FeNiPt4 [Cmmm] by r2SCAN → net magnetization 0.79 T, Fermi-level spin polarization -33 %
PtGeF₆ [C2/m, No. 12] by r2SCAN+rVV10 → avg. Bader charge (Pt) 1.21 e, avg. Bader charge (Ge) 2.78 e, avg. Bader charge (F) -0.67 e
Ca₂YGaTe₅ (calcium yttrium gallium telluride) [Cmc2₁, No. 36] by r2SCAN+rVV10 → main component V_zz of the EFG tensor at Y -1.09 ×10²¹ V/m², asymmetry parameter η of the Y EFG tensor 0.43, main component V_zz of the EFG tensor at Ga -3.78 ×10²¹ V/m², asymmetry parameter η of the Ga EFG tensor 0.56, modulus of the gallium nuclear quadrupole coupling e²Qq/h 15.6 MHz, highest pure quadrupole resonance frequency of gallium 8.21 MHz
Ag3UCl2F6 [C2/m] by r2SCAN+U → electron DOS mass m_de 39 m_0, N_c at 300 K 6e+21 cm⁻³, CB1–CB2 separation within the CBM spin channel 0.00 eV, E_CBM(opposite spin) − E_CBM 0.06 eV, effective hole mass 2.2 m_0, valence-band density-of-states effective mass 2.6 m_0
CsInNbCl6 [C2/c] by HSE06 → calculated energy band gap 1.48 eV
intermetallic Y₂AgIn₂ [P4/mbm, No. 127] by r2SCAN → net magnetization 0.016 T, Fermi-level spin polarization -8 %
ScVRh₂Sb₂ (scandium vanadium rhodium antimonide) [Pmn2₁, No. 31] by r2SCAN+SOC → spin-splitting energy ΔE (VB) 0.00 meV, k-linear spin-splitting coefficient of the valence band 0.14 eV Å, conduction-band spin splitting 17 meV
Ni3Cu4Au2 [C2/m] by r2SCAN → net magnetization 0.068 T, Fermi-level spin polarization -38 %
intermetallic Sc₃PdCu₈ [P3m1, No. 156] by r2SCAN → imaginary part of the interband dielectric function at 3 eV 11, imaginary part of the interband dielectric function at 5 eV 6.6
Ir₂AuB₂ (iridium gold boride) [I4/mmm, No. 139] by r2SCAN → bulk modulus B 224 GPa
TlCeC₂O₆ [C2/c, No. 15] by r2SCAN+U → VBM offset between the two spin channels 2.06 eV, opposite-spin conduction band edge above the CBM 0.72 eV
intermetallic La₂RhSn₈ [P4/mmm, No. 123] by r2SCAN → stiffness coefficient c11 110 GPa, stiffness coefficient c12 47.4 GPa, stiffness coefficient c13 47.4 GPa, stiffness coefficient c33 110 GPa, stiffness coefficient c44 35.0 GPa, stiffness coefficient c66 41.0 GPa
intermetallic Pd₂CuBi [Fm3̄m, No. 225] by r2SCAN → free-carrier plasma frequency 6.09 eV, √⟨v_F²⟩ 8.42 ×10⁵ m/s, resistivity–mean free path product (ρλ) 11.2 ×10⁻¹⁶ Ω m²
CsAcMgS3 [P21/m] by r2SCAN+rVV10 → ΔE_hull 77 meV/atom, cohesive energy per atom 4.56 eV/atom, mass per unit volume 3.93 g/cc, ΔE_f with SOC -1.949 eV/atom
Cs₂RbRhO₂ (cesium rubidium rhodium oxide) [Pnnm, No. 58] by r2SCAN+rVV10 → total magnetic moment per atom 0.00 Bohr magnetons per atom
Na3SmMn3O3(AsO4)3 [P63/m] by r2SCAN+U → mass per unit volume 4.39 g/cc
Sr₂PO₄Cl [Pbcm, No. 57] by r2SCAN shifted to the HSE06 gap → direct absorption onset at α = 1 μm⁻¹ 7.21 eV, calculated optical absorption onset relative to E_g 0.44 eV, direct absorption onset at α = 10 μm⁻¹ 7.95 eV, α_dir(589 nm) 0.00 per μm, maximum theoretical PV efficiency for a 0.5-micrometer-thick absorber (direct absorption only) 0.0 %
CsCdNpS₃ (cesium cadmium neptunium sulfide) [Cmcm, No. 63] by r2SCAN+rVV10 shifted to the HSE06 gap → calculated optical absorption onset relative to E_g 0.28 eV, direct absorption onset at α = 10 μm⁻¹ 3.02 eV, α_dir(589 nm) 0.00 per μm, maximum theoretical PV efficiency for a 0.5-micrometer-thick absorber (direct absorption only) 8.8 %
Pd₄La₂GeSb₃ [P4̄m2, No. 115] by r2SCAN → unscreened free-electron (Drude) plasma energy 3.75 eV, lowest of the three principal unscreened plasma energies 2.74 eV, lowest plasmon excitation energy 12.28 eV, solar absorptance α_s (opaque) 46 %, light transmittance τ_v of a 10 nm layer 31 %, width of the hyperbolic frequency range 0.00 eV
Na₂RbSbS₄ [I4̄2m, No. 121] by r2SCAN+rVV10 → 4p-projected electron count per Rb site in the occupied bands 6.0, occupied Rb 4p band center relative to the valence band maximum -9.46 eV, 5s-projected electron count per Sb site in the occupied bands 1.3, occupied Sb 5s band center relative to the valence band maximum -10.09 eV, 5p-projected electron count per Sb site in the occupied bands 2.5, 3p-projected electron count per S site in the occupied bands 4.9
intermetallic La₃RhSn₃ [C2/m, No. 12] by r2SCAN → density of states at the Fermi level with spin-orbit coupling 0.60 per eV per atom
SrCu₂Te₂ (strontium copper telluride) [P3̄m1, No. 164] by r2SCAN+rVV10 (remark: elastically unstable) → mass per unit volume 6.23 g/cc
intermetallic AgAu₆Al₂ [C2/m, No. 12] by r2SCAN → Ag 4d PDOS at E_F (states/eV/Ag atom) 0.057, Au 5d PDOS at E_F (states/eV/Au atom) 0.074, Al 3p PDOS at E_F (states/eV/Al atom) 0.36
Mg₃CrN₃ (magnesium chromium nitride) [Cmcm, No. 63] by r2SCAN → formation energy -0.82 eV/atom